Computed values

RPBE+D4 gives Mo substituting for Co at the coincidence interface of Si-terminated CoSi₂(111) with two sheets of graphene (one solute per 1.10 nm² of interface, 3:7 surface-cell match, rotation angle 10.9°, graphene under 0.1% and 0.1% in-plane strain) (remark: not checked against measurements; an idealized interface, with no sites tried inside the graphene; a lower, rearranged form isn't counted) a segregation energy from its most stable form, off the lattice sites beside an empty Co site, in bulk CoSi2 (negative if bound) (most stable site) of -1.12 eV.
DFT-PBEsol predicts that Ti substituting for Co at the Σ9 (221)[1-10] symmetric tilt grain boundary in fluorite CoSi2 (one solute atom per 1.27 nm²) (remark: not checked against measurements; the solute relaxes over 1 Å off that site) has a segregation energy from its most stable form, off the lattice sites beside an empty Co site, in bulk CoSi2 (negative if bound) (most stable site) of -2.19 eV.